When Sr3GeO (Pnma) (-2.4% [010] uniaxial strain) is calculated with evGW0@r2SCAN (remark: doubtful: the k-mesh, or the interpolation on it, may be too coarse), the calculated band gap is 0.71 eV.
We ran DFT-PBEsol on AgSeO2F (P2_1/m) (remark: doubtful) and found that its hole mass (harmonic mean over directions) is 1.995 m_e.
We ran HSE12 on cubic Laves phase NbCo2 and found that its calculated band gap is 0.00 eV. In the lab, it shows a band gap of 0 eV (MgCu2 type, a metal, no gap).
We ran HSE12s+SOC on TaIr3Al2 (P4/mmm) and found that its density of states within about 0.2 eV of the Fermi level is 0.237 states/eV per atom.